Simulation summary

GaCd2CuSe4 (I-42m, no. 121)
functional: r²SCAN
temperature derivative of the energy gap at 300 K: -0.21 meV/K
ΔEg(ZPR): -49 meV
band-gap renormalisation ΔEg at T = 300 K: -89 meV
Eg(300 K) − Eg(0 K): -40 meV
average electronic dielectric constant: 8.20

luzonite-type Ga0.75Al0.25As
functional: r²SCAN
temperature derivative of the energy gap at 300 K: -0.41 meV/K
ΔEg(ZPR): -74 meV
band-gap renormalisation ΔEg at T = 300 K: -153 meV
Eg(300 K) − Eg(0 K): -79 meV
average electronic dielectric constant: 10.60

InGeS3 (P-31m, no. 162)
functional: r²SCAN
electron-phonon contribution to the band gap temperature coefficient at 300 K (fixed lattice): -0.54 meV/K
electron-phonon zero-point renormalization of the band gap (fixed lattice): -141 meV
phonon-induced band gap shift at 300 K (fixed lattice, including zero-point motion): -248 meV

1:2 ordered perovskite barium magnesium niobate
functional: r²SCAN
dE_g/dT due to thermal expansion at 300 K: -0.05 meV/K
zero-point lattice expansion (ZPLE) contribution to the band gap ZPR: -9 meV
band gap shift at 300 K due to zero-point and thermal lattice expansion: -18 meV

zinc-blende aluminum phosphide
functional: r²SCAN
temperature derivative of the energy gap at 300 K: -0.34 meV/K
ΔEg(ZPR): -93 meV
band-gap renormalisation ΔEg at T = 300 K: -157 meV
Eg(300 K) − Eg(0 K): -64 meV
average electronic dielectric constant: 7.30
experimental value: electronic permittivity = 7.6 (cubic)